First-principles data

[r²SCAN] AlB2-type CrB2: ⟨γ⟩_Wulff = 2.18 J/m2, flatness of the Wulff polyhedron = 1.1, elongation of the Wulff shape = 1, particle sphericity from the Wulff construction = 0.90, E_form (5 nm NP) = -0.209 eV per atom
[r²SCAN] BeHf5N3 (P3m1): ⟨γ⟩_Wulff = 1.93 J/m2, Wulff area fraction of the main facet family = 77 %, flatness of the Wulff polyhedron = 1, elongation of the Wulff shape = 1.08, particle sphericity from the Wulff construction = 0.86, E_form (5 nm NP) = -1.072 eV per atom
[r²SCAN] Ti2Si3Se (Cmcm): ⟨γ⟩_Wulff = 0.43 J/m2, Wulff area fraction of the main facet family = 80 %, flatness of the Wulff polyhedron = 7.49, elongation of the Wulff shape = 1.15, particle sphericity from the Wulff construction = 0.49, E_form (5 nm NP) = -0.639 eV per atom
[r2SCAN+rVV10] PbS (Cmcm): ⟨γ⟩_Wulff = 0.36 J/m2, Wulff area fraction of the main facet family = 39 %, flatness of the Wulff polyhedron = 1.58, elongation of the Wulff shape = 1.02, particle sphericity from the Wulff construction = 0.88, E_form (5 nm NP) = -0.573 eV per atom
[r2SCAN+rVV10] NaLa4Co2Zn2B2 (I4/mmm): ⟨γ⟩_Wulff = 0.79 J/m2, Wulff area fraction of the main facet family = 53 %, flatness of the Wulff polyhedron = 2.62, elongation of the Wulff shape = 1, particle sphericity from the Wulff construction = 0.80, E_form (5 nm NP) = -0.108 eV per atom
[r²SCAN] Hf4GaC3 (R-3m), face: (0 1 5): ⟨γ⟩_Wulff = 1.88 J/m2, flatness of the Wulff polyhedron = 1.02, elongation of the Wulff shape = 1, particle sphericity from the Wulff construction = 0.84, E_form (5 nm NP) = -0.739 eV per atom, contribution of {015} to the surface area of the equilibrium crystal shape (ECS) = 4 %
[r²SCAN] KMo2O4 (P-1): ⟨γ⟩_Wulff = 0.67 J/m2, Wulff area fraction of the main facet family = 32 %, flatness of the Wulff polyhedron = 1.5, particle sphericity from the Wulff construction = 0.83, E_form (5 nm NP) = -1.961 eV per atom
[r2SCAN+rVV10] CsLaSi2Te2O12 (P-3): ⟨γ⟩_Wulff = 0.75 J/m2, Wulff area fraction of the main facet family = 43 %, flatness of the Wulff polyhedron = 2.01, elongation of the Wulff shape = 1, particle sphericity from the Wulff construction = 0.84, E_form (5 nm NP) = -2.162 eV per atom
[r2SCAN+rVV10] Sc2Te3 (C2/m): ⟨γ⟩_Wulff = 0.40 J/m2, Wulff area fraction of the main facet family = 45 %, flatness of the Wulff polyhedron = 2.15, elongation of the Wulff shape = 1.08, particle sphericity from the Wulff construction = 0.81, E_form (5 nm NP) = -1.281 eV per atom
[r²SCAN] Sc3Ni7B2 (P63/mmc), face: (0 0 1): ⟨γ⟩_Wulff = 2.21 J/m2, Wulff area fraction of the main facet family = 28 %, flatness of the Wulff polyhedron = 1, elongation of the Wulff shape = 1, particle sphericity from the Wulff construction = 0.97, E_form (5 nm NP) = -0.348 eV per atom
[r2SCAN+rVV10] Nb5Tl2Te2 (P4/mmm): ⟨γ⟩_Wulff = 0.61 J/m2, Wulff area fraction of the main facet family = 63 %, flatness of the Wulff polyhedron = 3.25, elongation of the Wulff shape = 1, E_form (5 nm NP) = -0.040 eV per atom
[r²SCAN] NaSc4N3 (R-3m): ⟨γ⟩_Wulff = 0.93 J/m2, Wulff area fraction of the main facet family = 53 %, flatness of the Wulff polyhedron = 1.68, elongation of the Wulff shape = 1, E_form (5 nm NP) = -1.439 eV per atom
[r²SCAN] KB4O6 (R-3): ⟨γ⟩_Wulff = 0.32 J/m2, Wulff area fraction of the main facet family = 53 %, flatness of the Wulff polyhedron = 2.84, elongation of the Wulff shape = 1, particle sphericity from the Wulff construction = 0.75, E_form (5 nm NP) = -2.427 eV per atom
[r²SCAN] Mg4UON4 (I4/m), face: (0 0 1): ⟨γ⟩_Wulff = 1.15 J/m2, Wulff area fraction of the main facet family = 49 %, flatness of the Wulff polyhedron = 1.61, elongation of the Wulff shape = 1, particle sphericity from the Wulff construction = 0.80, E_form (5 nm NP) = -1.451 eV per atom
[r²SCAN] AlReO4 (C2/m): ⟨γ⟩_Wulff = 1.38 J/m2, Wulff area fraction of the main facet family = 43 %, flatness of the Wulff polyhedron = 1.87, elongation of the Wulff shape = 1.22, particle sphericity from the Wulff construction = 0.84, E_form (5 nm NP) = -2.256 eV per atom
[GGA-PBEsol] CsNaCa2Re2O10 (P4/nmm): ⟨γ⟩_Wulff = 0.17 J/m2, Wulff area fraction of the main facet family = 63 %, flatness of the Wulff polyhedron = 4.45, elongation of the Wulff shape = 1, particle sphericity from the Wulff construction = 0.66, E_form (5 nm NP) = -2.176 eV per atom